First-principles data

| Formula | Symmetry | Case | Theory | Remark | Maximum zone-center phonon frequency (no LO-TO splitting) [1/cm] |
|---|---|---|---|---|---|
| Sr2AuO4 | I4/mmm | same cell size and shape as Sr2CuO4 | DFT-HSE06 | without LO-TO splitting | 908 |
| SnZnTe2 | P3m1 | - | DFT (LDA) | without LO-TO splitting | 231 |
| CuGePSe | R3m | - | SevenNet-0 (machine-learned potential) | without LO-TO splitting | 283 |
| H2InCl5 | P1 | - | rVV10 | without LO-TO splitting | 2600 |
| BaC2N2Se2 | C2/c | - | PET-OMat-S (machine-learned potential) | without LO-TO splitting | 2070 |
| Co6Zn3Si2Ge | Cmmm | - | DFT-HSE06 | without LO-TO splitting | 381 |
| Mg2Cd2Se3Te | Pm | - | DFT-PBEsol | without LO-TO splitting | 275 |
| Ag2Zr2Zn | I4/mmm | - | PET-MAD-S 1.6 (machine-learned potential) | without LO-TO splitting | 190 |